formula & system & functional & minimum P–C bond length [Å] & longest P–C bond length [Å] \\
\hline
gaseous triethylphosphine (PEt3) & P atom (bonded to 3 C), isolated molecular species & r²SCAN+rVV10 & 1.85 & 1.86 \\